When a nanosheet of AuI (C2/m, #12) (1 layer) is calculated with sX-LDA, the calculated smallest direct gap is 2.868 eV.

When a sheet of LaBrI2 (Cmcm) (1 layer) is calculated with r²SCAN+D3(BJ), the electron affinity is 3.67 eV.

When FeCo4Ni (P3m1, #156) is calculated with PET-OMat-S (machine-learned potential), the shear modulus (Hill average) is 83.34 GPa, the Young's modulus (Hill average) is 208.8 GPa, the elastic constant C11 is 284.8 GPa, the elastic constant C12 is 120.1 GPa, the elastic constant C13 is 54.56 GPa and the elastic constant C33 is 251.9 GPa.

When F replacing Cl (2-fold site) in RbCl3 (R-3m, #166) (8.33% F) is calculated with PBE0 (remark: doubtful), the calculated widest gap near the Fermi level is 3.791 eV.

When Bi replacing Ti in A15 Ti3Ir (1 in 24) is calculated with r2SCAN, the lattice constant a is 5.026 Å, the mean distance from the doped site to its 14 nearest neighbours is 2.993 Å and the change in volume per atom is 1.571 %.

When the (10-11) surface of Pd2AuBi4 (R-3m) (3.9 Å film) is calculated with HSE06, the density of states within about 0.2 eV of the Fermi level is 0.137 states/eV per atom.

When As replacing S (site 2 of 3) in a sheet of Sn5S6Se4 (1 in 12) is calculated with r2SCAN, the work function is 6.34 eV.

We ran HSE06 on Se replacing O (3-fold site) in cotunnite HfO2 (1 in 16) and found that its lattice constant a is 5.787 Å, its lattice constant b is 3.392 Å, its lattice constant c is 6.474 Å, its mean distance from the doped site to its 3 nearest neighbours is 2.538 Å and its change in volume per atom is 7.023 %.

When a neutral Ru vacancy defect in MgRuFeP2 (I-4m2, #119) (25-atom cell) is calculated with HSE06, the density of states within about 0.4 eV of the Fermi level is 0.335 states/eV per atom.

When Hf replacing Sc in Sc2NbSi2 (P4/mbm, #127) (1 in 12) is calculated with r2SCAN, the substitution energy is -0.37 eV.

When the (001) surface of Ag4Cu (P4/nmm) (19.1 Å film) is calculated with HSE06, the calculated band gap is 0.00 eV.

We ran PBEsol on a film, in (10-10) orientation, of Hf2Ni4ZnIn (about 7 Å thick) and found that its work function is 4.07 eV.